amorphous HfO2 on monolayer WSe2, W atom (bonded to 5 Se at 2.48 to 2.53 Å and 1 W at 3.14 Å; 2.6 Å from the defect's centre; 3.1 Å into the monolayer WSe2 from the other interface) at a Se vacancy (charge -2; 1.6 Å into the monolayer WSe2 from the interface) in a stack
functional: PBEsol ΔSCF on HSE06+D3(BJ) geometries
remark: atoms' shifts narrowly missed their lab check; one small model of the interface
core-level W 4f binding-energy shift (relative to the mean line inside the monolayer WSe2 without the defect): -1.23 eV
initial-state part of the W 4f shift (relative to the mean line inside the monolayer WSe2 without the defect): -1.18 eV
final-state (screening) part of the W 4f shift (relative to the mean line inside the monolayer WSe2 without the defect): -0.05 eV